Simulation summary

Within r2SCAN, IrO2 (P42/mnm) (+1% uniaxial strain along [100]) is found to have a N(E) within ~0.2 eV of EF of 0.480 states/eV per atom, a polarization-averaged intraband plasma energy of 3.911 eV, a product of resistivity and electron mean free path, averaged over directions of 11.94 10⁻¹⁶ Ω m², a strain energy per atom of 0.347 meV atom⁻¹ and a uniaxial stress (+ tensile, − compressive) of 1.052 GPa.
tetragonal NbGa3 (I4/mmm, tetragonal) (uniaxial strain ∥ [001]: +1.6%) was studied in r2SCAN, where its N(E) within ~0.2 eV of EF equals 0.143 states/eV per atom, its ħω_p,ab equals 2.088 eV, its product of resistivity and electron mean free path, averaged over directions equals 49.49 10⁻¹⁶ Ω m², its ρλ figure of merit for basal-plane transport equals 57.40 10⁻¹⁶ Ω m², its ρ0 × λ (∥ c) equals 38.79 10⁻¹⁶ Ω m² and its strain energy per atom equals 3.133 meV atom⁻¹.
rhombohedral Cu3Ni (R-3m, rhombohedral) was studied in r2SCAN, where its N(E) within ~0.2 eV of EF equals 0.485 states/eV per atom and its average vF equals 5.748 10⁵ m/s.
Within HSE12s, trigonal HfMoS3Te (P3m1, trigonal) (P = 1 GPa) is found to have a N(E) within ~0.2 eV of EF of 0.404 states/eV per atom.
trigonal CuAsS (P-3m1, trigonal) was studied in PBEsol+D3(BJ), where its N(E) within ~0.2 eV of EF equals 0.268 states/eV per atom.
TiGaSi (Cmcm) (+1.2% biaxial strain in the (001) plane) was studied in r2SCAN+SOC, where its N(E) within ~0.2 eV of EF equals 0.489 states/eV per atom, its strain energy per atom equals 2.940 meV atom⁻¹ and its mean biaxial stress (tension positive) equals 2.589 GPa.
Within HSE03, IrRu (I41/amd) is found to have a N(E) within ~0.2 eV of EF of 0.746 states/eV per atom and an average vF of 7.343 10⁵ m/s.
Within AM05, cubic CuSi2 (Fm-3m, cubic) is found to have a N(E) within ~0.2 eV of EF of 0.355 states/eV per atom and an average vF of 10.93 10⁵ m/s.
Ni5Pb (R32) was studied in LDA (VWN), where its N(E) within ~0.2 eV of EF equals 1.454 states/eV per atom and its maximum local spin moment equals 0.000 Bohr magnetons.
BaYZn (P4/mmm) was studied in OFR2, where its N(E) within ~0.2 eV of EF equals 1.182 states/eV per atom.
Within rev-vdW-DF2, orthorhombic ZrRuAuZn (Pmmm, orthorhombic) (at the lattice parameters of ZrRuRhZn) is found to have a N(E) within ~0.2 eV of EF of 0.747 states/eV per atom and an average vF of 3.310 10⁵ m/s.
tetragonal BaCrNiAs2 (I-4m2, tetragonal) (+3.6% biaxial strain in (100), no Poisson relaxation) was studied in r2SCAN+rVV10 (remark: doubtful), where its N(E) within ~0.2 eV of EF equals 0.377 states/eV per atom, its DOS spin polarization near EF equals 96.11 %, its maximum local spin moment equals 2.974 Bohr magnetons, its strain energy per atom equals 25.42 meV atom⁻¹ and its mean biaxial stress (tension positive) equals 5.020 GPa.
face-centered cubic gold was studied in LDA, where its N(E) within ~0.2 eV of EF equals 0.292 states/eV per atom, its average vF equals 13.19 10⁵ m/s, its polarization-averaged intraband plasma energy equals 8.796 eV and its product of resistivity and electron mean free path, averaged over directions equals 8.496 10⁻¹⁶ Ω m². Measurements on it find a plasma energy of 8.7 eV.
fcc Ir (Fm-3m) (-0.8% uniaxial strain along [110]) was studied in HSE06, where its N(E) within ~0.2 eV of EF equals 0.717 states/eV per atom and its average vF equals 9.596 10⁵ m/s.
AlRh (I41/amd) was studied in PBEsol, where its N(E) within ~0.2 eV of EF equals 0.815 states/eV per atom, its average vF equals 4.011 10⁵ m/s, its polarization-averaged intraband plasma energy equals 5.441 eV, its ħω_p,ab equals 5.805 eV, its unscreened plasma frequency along c equals 4.629 eV and its product of resistivity and electron mean free path, averaged over directions equals 7.724 10⁻¹⁶ Ω m².
Within LDA, W4Cu (I4/mmm) is found to have a N(E) within ~0.2 eV of EF of 0.866 states/eV per atom.
Within LDA, cubic CaIn3 (Pm-3m, cubic) is found to have a N(E) within ~0.2 eV of EF of 0.449 states/eV per atom, an average vF of 9.577 10⁵ m/s, a G_VRH of 27.13 GPa, a Young's modulus (Voigt–Reuss–Hill average) of 68.66 GPa, an elastic modulus C11 of 79.35 GPa and an elastic modulus C12 of 33.50 GPa.
Within AM05, PdNO2F6 (Cmmm) (at 1.5 GPa) is found to have a N(E) within ~0.2 eV of EF of 0.628 states/eV per atom, a DOS spin polarization near EF of -61.06 % and a maximum local spin moment of 0.386 Bohr magnetons.
Within HISS, trigonal ordered W0.5Mo0.5SiC2 (P3m1, trigonal) is found to have a N(E) within ~0.2 eV of EF of 0.225 states/eV per atom.
rhombohedral PdSnS2 (R-3m, rhombohedral) (at the lattice parameters of PdSnSe2) was studied in PBEsol, where its N(E) within ~0.2 eV of EF equals 0.721 states/eV per atom, its average vF equals 5.454 10⁵ m/s, its polarization-averaged intraband plasma energy equals 5.656 eV, its ħω_p,ab equals 5.671 eV, its unscreened plasma frequency along c equals 5.625 eV and its product of resistivity and electron mean free path, averaged over directions equals 9.525 10⁻¹⁶ Ω m².
Within HSE12s, rhombohedral Nb2V3Al (R-3m, rhombohedral) is found to have a N(E) within ~0.2 eV of EF of 0.788 states/eV per atom.
Within PBEsol, orthorhombic nickel germanide (Pnma, orthorhombic) (+1.6% biaxial strain in (010), no Poisson relaxation) is found to have a N(E) within ~0.2 eV of EF of 0.322 states/eV per atom, a strain energy per atom of 6.356 meV atom⁻¹ and a mean biaxial stress (tension positive) of 4.658 GPa.
tetragonal Ti5Ir (P4/mmm, tetragonal) was studied in PBEsol, where its N(E) within ~0.2 eV of EF equals 1.253 states/eV per atom, its G_VRH equals 62.77 GPa, its Young's modulus (Voigt–Reuss–Hill average) equals 164.2 GPa, its elastic modulus C11 equals 237.1 GPa, its elastic modulus C12 equals 98.76 GPa and its elastic modulus C13 equals 116.1 GPa.
Within WC, hexagonal ordered Ga0.875Al0.125 (P-6m2, hexagonal) is found to have a N(E) within ~0.2 eV of EF of 0.385 states/eV per atom.